Sn₂Cu₃Au₃ (Amm2), sheared by +4.5% between the [010] and [100] axes | DFT (PBE) | mean density of states in a window of roughly ±0.2 eV centred on E_F: 0.275 states/eV per atom
PbNa (P4/mmm) | r2SCAN meta-GGA | mean density of states in a window of roughly ±0.2 eV centred on E_F: 0.440 states/eV per atom | mean Fermi velocity ⟨v_F⟩: 10.69 10⁵ m/s
Al₃AuHf₂ (R3̄m), biaxially strained by +2.4% in the (112̄0) plane | PW91 | mean density of states in a window of roughly ±0.2 eV centred on E_F: 0.689 states/eV per atom
NbFeBa₂O₆ (P4/mmm) | DFT (PBEsol) (remark: not the ground state) | mean density of states in a window of roughly ±0.2 eV centred on E_F: 0.255 states/eV per atom | spin polarisation of the electronic states near the Fermi level: -43.49 % | maximum spin magnetic moment on a single atom: 3.302 Bohr magnetons
bcc Ag | r2SCAN meta-GGA | mean density of states in a window of roughly ±0.2 eV centred on E_F: 0.270 states/eV per atom | mean Fermi velocity ⟨v_F⟩: 14.45 10⁵ m/s
FeCo2CSn (P4/mmm), +3.38% shear strain between [001] and [110] | DFT (PBE) | mean density of states in a window of roughly ±0.2 eV centred on E_F: 0.691 states/eV per atom | spin polarisation of the electronic states near the Fermi level: 3.93 % | maximum spin magnetic moment on a single atom: 1.287 Bohr magnetons | energy difference ΔE with respect to the unstrained lattice: 2.976 meV/atom | τ: 2.326 GPa
Ti₂CN (P4/mmm), at 6 GPa | DFT (PBEsol) | mean density of states in a window of roughly ±0.2 eV centred on E_F: 0.302 states/eV per atom | mean Fermi velocity ⟨v_F⟩: 6.176 10⁵ m/s
PdPt4Ni3 (P4mm) | r2SCAN meta-GGA | mean density of states in a window of roughly ±0.2 eV centred on E_F: 0.879 states/eV per atom | spin polarisation of the electronic states near the Fermi level: -41.51 % | maximum spin magnetic moment on a single atom: 0.959 Bohr magnetons